Simulation summary

[PBEsol] Ti5N2 [C2/c]: magnetic moment = 0.0 μB per atom
[r2SCAN0] MnHf7O16 [#1] (remark: the magnetic order is undecided): magnetic moment = 0.1 μB per atom